Computed values

According to DFT (PBEsol), the (111) surface of Nb6GaTe (Pm-3) has a vacuum work function of 3.7 eV.